Simulation summary

## rutile GeO2 [P42/mnm], Al–vacancy complex (Al_Ge–V_O)
PBE0 results
pairing energy (positive = bound) for Al_Ge[−] + V_O[2+] -> (Al_Ge–V_O)[+]: 0.87 eV
pairing energy (positive = bound) for Al_Ge[−] + V_O[0] -> (Al_Ge–V_O)[−]: 0.24 eV

## 4H-SiC, N–O complex (N_i–O_i)
HSE06 results
remark: N_i–O_i can rearrange into a lower defect; N_i can rearrange into a lower defect
pairing energy (positive = bound) for N_i[+] + O_i[+] -> (N_i–O_i)[2+]: 2.18 eV
pairing energy (positive = bound) for N_i[−] + O_i[0] -> (N_i–O_i)[−]: 1.93 eV